First-principles data

At the DFT (r2SCAN) level, LuRuB$_{2}$ [Pnma] (r2SCAN cell and atomic positions, with c > a > b) shows a ballistic conductance per area (across the (111) plane) of 0.350 ×10¹⁵ S/m².